HSE06 run on Ti₆InBi (space group Pm-3, cubic), Bi_Ti⁰, 32-atom cell, chemical potentials of the pure elements (remark: doubtful: it includes the strain energy of another functional's geometry) finished: formation energy = 0.14 eV
r²SCAN run on ordered TaWS₁.₅Se₂.₅ (space group P3m1, trigonal), S_W⁰ (site 2 of 2), 36-atom host supercell finished: average DOS within approximately ±0.4 eV of the Fermi level = 0.387 states/eV per atom
r²SCAN run on D019 WIr₃, Au_Ir, 1 out of 18 finished: average DOS within approximately ±0.4 eV of the Fermi level = 0.581 states/eV per atom
r²SCAN run on Ag₃SbF₁₂ (space group P-1, triclinic), O_F (site 2 of 6), 1 out of 24 (remark: doubtful) finished: ΔE_sub = 2.47 eV
r²SCAN run on In₃AsSb₂ (space group Cm, monoclinic), Te_Sb (next to 5 In and 1 Sb), 1 out of 8 finished: lattice constant a = 6.308 Å, lattice parameter b = 5.811 Å, unit cell dimension c = 17.62 Å, ⟨dNN⟩ (dopant site, 6-fold coordination) = 3.123 Å, per-atom volume change ΔV/V0 = -0.935 %
PBEsol+SOC run on CaSiF₆ (space group R-3, rhombohedral), Vac_Si⁰, 32-atom host supercell finished: net spin magnetisation per cell = 3.999 Bohr magnetons, maximum local spin moment = 0.588 Bohr magnetons, largest orbital moment magnitude on any atom = 0.005 Bohr magnetons
HSE06 run on La₂Ni₃Si₂ (space group C2/m, monoclinic), (0 0 1) surface, slab thickness = 11.9 Å finished: average DOS within approximately ±0.2 eV of the Fermi level = 0.477 states/eV per atom
r²SCAN run on ordered Ga₀.₅Al₀.₅Sb (space group C222, orthorhombic), Vac_Al⁰ (site 1 of 2), 24-atom host supercell finished: average displacement of first-nearest-neighbor atoms away from the defect site = -0.175 Å, largest displacement magnitude among host-lattice atoms = 0.193 Å
HSE06 run on rutile SnO2 (space group P42/mnm), P substituting for O, 12.5% P finished: calculated width of the largest electronic gap close to EF = 0.750 eV, calculated ε(lowest unoccupied) − ε(highest occupied) = 0.750 eV, net spin magnetisation per cell = 1 Bohr magnetons, maximum local spin moment = 0.567 Bohr magnetons; vs experimental value: SnO2 (P42/mnm): band gap 3.5 eV (n-type electrode)
rVV10 run on HfPtNiZn (space group I-4m2, tetragonal), Ni_Pt⁰, 32-atom cell, chemical potentials of the pure elements (remark: doubtful: it includes the strain energy of another functional's geometry) finished: formation energy = 0.85 eV
HSE06 run on Cu9Sn2Sb (space group C2/m) finished: average DOS within approximately ±0.4 eV of the Fermi level = 0.203 states/eV per atom
rVV10 run on NiRe₂O₈ (space group P-3m1, trigonal), Vac_Re⁰, 33-atom cell, chemical potentials of the pure elements finished: formation energy = 12.22 eV